Computed values

Calculations on vacancy-mediated Rh diffusion in IrSi (Pnma, #62) (Ir sublattice, paired with V_Ir, lattice parameters b < a < c) with r2SCAN meta-GGA (remark: not checked against measurements; an upper bound; activation energies built on it missed their lab check) yield an activation energy for migration in the [010] direction of 2.89 eV, an upper bound on the migration barrier for three-dimensional diffusion of 3.05 eV and an E_saddle,max (solute hops) − E_min (solute–vacancy pair) of 2.61 eV.
Calculations on Hf migration by the interstitial mechanism in monoclinic ZrO2 (P21/c) (path: the lowest for long-range travel along one line, charge +2) with DFT (PBEsol) (remark: not checked against measurements) yield a migration barrier of 2.39 eV.
Calculations on Mn migration by the interstitial mechanism in Zr (P63/mmc) with PBEsol on r²SCAN geometries (remark: not checked against measurements; activation energies built on it missed their lab check) yield an activation energy for migration in the [001] direction of 0.32 eV and a migration energy for three-dimensional diffusion of 0.32 eV.
Calculations on Si vacancy diffusion in TiSi (Pnma, #62) (self-diffusion, lattice parameters b < c < a) with optB86b-vdW on r²SCAN geometries (remark: not checked against measurements; activation energies built on it missed their lab check) yield a migration energy for three-dimensional diffusion of 2.70 eV.